bare Ru(0001) slab, reaction RuO4 → RuO3* + O* at a full inhibitor layer of 1-hexyne (bound by BuCCH → C6H9* + ½ H2; 6.3 per nm²), less one molecule per cell,, 1.57 nm² cell
functional: rev-vdW-DF2//r2SCAN+rVV10
remark: not checked against measurements; a structure isn't fully relaxed; from a constrained structure, not a true saddle; the inhibitors move aside, over an unknown barrier; the top may be a constrained point on the way into the layer
transition-state level, with the zero of energy at the separated reactants: -0.26 eV
shift of the transition-state energy by the inhibitor, inhibited less uninhibited surface, each at its best site: 4.27 eV

bare Cu(111) slab, tris(tert-butoxy)(hydroxy)silane adsorbed, 1.48 nm² cell, gas at 10 Pa
functional: transition-state theory on rev-vdW-DF2//r2SCAN+rVV10
remark: this method missed its lab check on desorption
log10 θ_mol,eq (fractional, non-reactive) at 250 °C: -5.7

non-crystalline HfO2 with 6.7 surface OH groups per square nanometer, tetrakis(dimethylamido)hafnium adsorbed on a full inhibitor layer of dichlorodimethylsilane (bound by SiMe2Cl2 + H* → SiC2H6Cl* + HCl; 3.3 per nm²), 1.19 nm² cell
functional: transition-state theory on optB88-vdW//r2SCAN+rVV10
remark: not checked against measurements; one patch of a glass that a learned potential made; with estimated vibrations
Arrhenius parameter E_a of molecular desorption at 250 °C: 0.87 eV
log10 of the rate coefficient for molecular desorption in s⁻¹ at 150 °C: 8.7
log10 of the rate coefficient for molecular desorption in s⁻¹ at 250 °C: 10.7
log10 of the rate coefficient for molecular desorption in s⁻¹ at 350 °C: 12.0

non-crystalline SiO2 with 4.1 surface OH groups per square nanometer, bis(ethylcyclopentadienyl)ruthenium adsorbed on a full inhibitor layer of phenol (bound by phenol + OH* → C6H5O* + H2O; 4.1 per nm²), 1.45 nm² cell
functional: transition-state theory on optB88-vdW//r2SCAN+rVV10
remark: not checked against measurements; one patch of a glass that a learned potential made; the slab has a lower form; with estimated vibrations
Arrhenius parameter E_a of molecular desorption at 250 °C: 1.05 eV
log10 of the rate coefficient for molecular desorption in s⁻¹ at 150 °C: 5.7
log10 of the rate coefficient for molecular desorption in s⁻¹ at 250 °C: 8.2
log10 of the rate coefficient for molecular desorption in s⁻¹ at 350 °C: 9.8

a-Al2O3 surface covered with fluorine at 7.2 atoms/nm², reaction Ru(dmbd)(CO)3 → Ru(dmbd)(CO)2* + CO (Ru(dmbd)(CO)3 = tricarbonyl(2,3-dimethylbutadiene)ruthenium), 1.11 nm² cell
functional: HSE06-D3(BJ)//r2SCAN+rVV10
remark: r2SCAN+rVV10 missed its lab check on barriers; one patch of a glass that a learned potential made; the slab has a lower form
activation barrier relative to the adsorbed state: 1.59 eV
transition-state level, with the zero of energy at the separated reactants: 0.34 eV

bare W(110) slab, reaction MoF6 → MoF6* (between the inhibitors) at a full inhibitor layer of ethanol (bound by EtOH → C2H5O* + ½ H2; 6.7 per nm²), 1.48 nm² cell
functional: r2SCAN+rVV10
remark: not checked against measurements
energy of the adsorbed products relative to the separated reactants: -2.39 eV

bare TiN(100), reaction RuCpEt(CO)2 → Ru(C5H5)Et(CO)* + CO* (RuCpEt(CO)2 = dicarbonyl(cyclopentadienyl)(ethyl)ruthenium) at a full inhibitor layer of acetylacetone (enol) (bound by Hacac → C5H7O2* + ½ H2; 3.4 per nm²), less one molecule per cell,, 1.78 nm² cell
functional: rev-vdW-DF2//r2SCAN+rVV10
remark: not checked against measurements; an unconfirmed saddle; its electronic state is in doubt
activation barrier relative to the adsorbed state: 2.15 eV

GaN(0001), with OH on three in four of the top Ga atoms and H2O on the rest, reaction O-H* + Ru(EtCp)2 → O-Ru(EtCp)* + EtCpH (Ru(EtCp)2 = bis(ethylcyclopentadienyl)ruthenium), 1.05 nm² cell
functional: r2SCAN+rVV10
remark: the polar slab has an unscreened field; the slab has a lower form
Bader charge on the reacting H atom in the transition state: 0.08 e
Bader charge on the reacting Ru atom in the transition state: 0.82 e

amorphous WO3 with 4.1 OH per nm² (a model of tungsten's native oxide), reaction O-H* + MoCl5 → O-MoCl4* + HCl at a full inhibitor layer of acetic acid (bound by AcOH + OH* → C2H3O2* + H2O; 3.4 per nm²), 1.46 nm² cell
functional: r2SCAN+rVV10
remark: not checked against measurements; a product has no bond to the surface, and might desorb; a surface atom is drawn up, over an unknown barrier; may be too low, as electrons probably enter the slab's coarsely sampled conduction band; one patch of a glass that a learned potential made
energy of the adsorbed products relative to the separated reactants: -0.69 eV
E(separated products) − E(separated reactants): -0.32 eV

bare Mo(110) slab, reaction 2 SiC4H11O3* → Si2C4H13O6* + C4H9* at a full inhibitor layer of butyltrihydroxysilane (bound by Si(nBu)(OH)3 → SiC4H11O3* + ½ H2; 5.2 per nm²), 1.54 nm² cell
functional: transition-state theory on rev-vdW-DF2//r2SCAN+rVV10
remark: r2SCAN+rVV10 missed its lab check on layers' densities and losses; from a constrained structure, not a true saddle; other bonds change too; the product can fall back, so it assumes a further step that takes 1 s; the products may lie far above their lowest places; with estimated vibrations
log10 of the site-normalized net reaction rate in s⁻¹ at 150 °C, with competing channels neglected: -23.9
log10 of the site-normalized net reaction rate in s⁻¹ at 250 °C, with competing channels neglected: -19.4
log10 of the site-normalized net reaction rate in s⁻¹ at 350 °C, with competing channels neglected: -16.3
log10 of the site-normalized net reaction rate in s⁻¹ at 450 °C, with competing channels neglected: -14.0

uncovered cubic TaN(100) in a distorted form, reaction MoO2Cl2 → MoO2Cl* + Cl* at a full inhibitor layer of aniline (bound by aniline → C6H6N* + ½ H2; 3.9 per nm²), 1.54 nm² cell
functional: rev-vdW-DF2//r2SCAN+rVV10
remark: not checked against measurements; a surface atom is drawn up, over an unknown barrier; from a constrained structure, not a true saddle; its electronic state is in doubt; the ideal slab's distortion is peculiar to this cell; the top may be a constrained point on the way into the layer
transition-state level, with the zero of energy at the separated reactants: -0.31 eV
shift of the transition-state energy by the inhibitor, inhibited less uninhibited surface, each at its best site: 4.60 eV

bare (001) surface of tetragonal β-Mo2N-type W2N, reaction Ru(EtCp)2 → C14H17Ru* + H* (by C-H scission, with the H going to the surface's N; Ru(EtCp)2 = bis(ethylcyclopentadienyl)ruthenium), 1.46 nm² cell
functional: rev-vdW-DF2//r2SCAN+rVV10
remark: r2SCAN+rVV10 missed its lab check on barriers; crowded by its periodic images; its electronic state is in doubt; the slab has a lower form
transition-state level, with the zero of energy at the separated reactants: -1.78 eV

β-Si3N4(0001) with 6.0 OH and 6.0 NH per nm², carrying the product of O-H* + Mo(C6H6)2 → O-Mo(C6H6)(C6H6·H)*, reaction Mo(C6H6)(C6H6·H)* + H2 → MoH(C6H6)(C6H6·H)* + H* (with that H on an atom that held the fragment), 1.50 nm² cell
functional: optB88-vdW//r2SCAN+rVV10
remark: not checked against measurements; a higher saddle may lie on the way; a lower path may exist; the slab has a lower form
activation barrier relative to the adsorbed state: 0.94 eV
transition-state level, with the zero of energy at the separated reactants: 0.83 eV

rutile SnO2(110) terminated by 4.7 terminal and 4.7 bridging OH groups per nm², Mo(CO)6 adsorbed, 1.29 nm² cell
functional: r2SCAN+rVV10
remark: sensitive to the slab's thickness
d_min(O_molecule–H_surface): 2.28 Å
Q_Bader(adsorbate): -0.01 e

hydrogen-terminated 4H-SiC(0001) surface with one H bonded to each topmost Si, reaction Si-H* + MoCl5 → Si-MoCl4* + HCl, 0.98 nm² cell, gas at 10 Pa
functional: transition-state theory on optB88-vdW//r2SCAN+rVV10
remark: r2SCAN+rVV10 missed its lab check on sticking probabilities; from a constrained structure, not a true saddle; on the hexagonally stacked one of this polytype's two terraces; with estimated vibrations
common logarithm of the forward reaction rate coefficient (per second, from the adsorbed state) at 250 °C: -7.5

bare Rh(111) slab, inhibitor layer of aniline (bound by aniline → C6H6N* + ½ H2), 0.99 nm² cell, 1.0 molecules per nm²
functional: r2SCAN+rVV10
surface work function: 4.36 eV

w-CoO(0001) with a bridging OH density of 5.7 × 10¹⁴ cm⁻² (Co native oxide model), bis(ethylcyclopentadienyl)ruthenium adsorbed on a full inhibitor layer of butylphosphonic acid (bound by BuPO3H2 → PC4H10O3* + H*; 2.8 per nm²), 1.40 nm² cell
functional: transition-state theory on rev-vdW-DF2//r2SCAN+rVV10
remark: not checked against measurements; this method nearly closes the oxide's gap; with estimated vibrations
Arrhenius parameter E_a of molecular desorption at 250 °C: 0.76 eV
log10 of the rate coefficient for molecular desorption in s⁻¹ at 150 °C: 9.2
log10 of the rate coefficient for molecular desorption in s⁻¹ at 250 °C: 10.9
log10 of the rate coefficient for molecular desorption in s⁻¹ at 350 °C: 12.1

hydroxylated (0001) surface of hexagonal La2O3 with 10.0 OH groups per nm², MoO2Cl2 adsorbed on a full inhibitor layer of butanethiol (bound by BuSH + OH* → C4H9S* + H2O; 5.8 per nm²), 1.20 nm² cell, gas at 10 Pa
functional: transition-state theory on r2SCAN+rVV10
remark: not checked against measurements; the slab has a lower form; the surface has many forms, and lower ones may exist; with estimated vibrations
log10 θ_mol,eq (fractional, non-reactive) at 400 °C: -11.0

bare Pt(111) slab, reaction C6H15O3Si* + H2 → Si(nPr)(OMe)3 + H* at a full inhibitor layer of trimethoxy(propyl)silane (bound by Si(nPr)(OMe)3 → SiC6H15O3* + ½ H2; 1.8 per nm²), 1.67 nm² cell, gas at 10 Pa
functional: transition-state theory on optB88-vdW//r2SCAN+rVV10
remark: r2SCAN+rVV10 missed its lab check on layers' densities and losses; the loss may only thin the layer; the saddle may be that of another motion
log10 of the site-normalized net reaction rate in s⁻¹ at 150 °C, with competing channels neglected: -0.3
log10 of the site-normalized net reaction rate in s⁻¹ at 250 °C, with competing channels neglected: 0.4
log10 of the site-normalized net reaction rate in s⁻¹ at 350 °C, with competing channels neglected: 0.9
log10 of the site-normalized net reaction rate in s⁻¹ at 450 °C, with competing channels neglected: 1.3

bare Rh(111) vs. methylated a-SiO2 as a SiOCH model (2.8 nm⁻² Si-CH3, 1.4 nm⁻² OH), initial uptake of bis(ethylcyclopentadienyl)ruthenium with no inhibitor, precursor at 10 Pa
functional: transition-state theory on optB88-vdW//r2SCAN+rVV10 (no better than guessing on published processes)
remark: r2SCAN+rVV10 missed its lab check on sticking probabilities; first steps on ideal surfaces, not a film's selectivity; one patch of a glass that a learned potential made; the limits are for a further step that takes 1 s or no time; the slab may have a lower form; this approach missed its lab check on selectivity; uptake on Rh(111) may be too high; uptake on SiOCH may be too high
lower limit of log10 of the uptake-rate ratio Rh(111)/SiOCH at 150 °C: 14.4
upper limit of the log10 uptake-rate ratio Rh(111)/SiOCH at 150 °C: 18.1

bare Ru(0001) versus aminated monoclinic HfO2(001), with 3.8 bridging NH2 and 3.8 bridging OH per nm², initial uptake of bis(ethylcyclopentadienyl)ruthenium with no inhibitor, precursor at 10 Pa
functional: transition-state theory on optB88-vdW//r2SCAN+rVV10 (no better than guessing on published processes)
remark: r2SCAN+rVV10 missed its lab check on sticking probabilities; first steps on ideal surfaces, not a film's selectivity; the slab has a lower form; this approach missed its lab check on selectivity; uptake on Ru(0001) may be too high; uptake on nitrided HfO2 may be too high
log10 of the uptake rate on Ru(0001) over that on nitrided HfO2 (150 °C): 18.0
log10 of the uptake rate on Ru(0001) over that on nitrided HfO2 (250 °C): 15.5
log10 of the uptake rate on Ru(0001) over that on nitrided HfO2 (350 °C): 13.7